Computed values

Rb<sub>2</sub>S<sub>3</sub>Si (C2/m) | AMSET without the carriers' screening of phonons (r2SCAN's bands fitted to HSE06's, with spin-orbit coupling) | relative contribution of polar optical phonons to hole scattering in the pure crystal at 600 K: 97 % | AMSET p-type PF_best/PF_worst at 600 K and the optimal doping for the best axis: 3.4 | doping-optimised p-type AMSET power factor along the most favourable axis at 600 K: 0.5 μW/(cm K²) | AMSET-predicted p-type electrical conductivity at a carrier density of 10¹⁹ cm⁻³ and T = 600 K: 0.00 S/cm | hole mobility at p = 10¹⁹ cm⁻³ and 600 K (AMSET): 0.0 cm² V⁻¹ s⁻¹
Al<sub>2</sub>S<sub>3</sub> (R-3c) | AMSET without the carriers' screening of phonons (r2SCAN's bands fitted to HSE06's, with spin-orbit coupling) | relative contribution of polar optical phonons to hole scattering in the pure crystal at 600 K: 97 % | AMSET p-type PF_best/PF_worst at 600 K and the optimal doping for the best axis: 1.6 | doping-optimised p-type AMSET power factor along the most favourable axis at 600 K: 15.5 μW/(cm K²) | AMSET-predicted p-type electrical conductivity at a carrier density of 10¹⁹ cm⁻³ and T = 600 K: 11 S/cm | hole mobility at p = 10¹⁹ cm⁻³ and 600 K (AMSET): 7 cm² V⁻¹ s⁻¹